r²SCAN+U gives CrRhO4 (space group Cmmm) a site moments (Cr) of 1.94 μB and a site moments (Rh) of -0.46 μB.
r²SCAN gives Ba4Th3PuN8 (space group R-3m) a site moments (Pu) of 3.78 μB.